DFT results

crystal	method	shortest adsorbate-to-substrate Rh–Al bond distance [Å]	shortest Rh-Rh bond length at the adsorbate/surface interface [Å]	shortest adsorbate-to-substrate C–Rh bond distance [Å]	shortest adsorbate-to-substrate H–Rh bond distance [Å]	longest Rh-C bond length in the adsorbate [Å]	longest C-O bond length in the adsorbate [Å]
RhH(CO)₂* on Al/Rh-terminated RhAl(110)	rev-vdW-DF2	2.39	2.77	2.15	1.76	1.98	1.17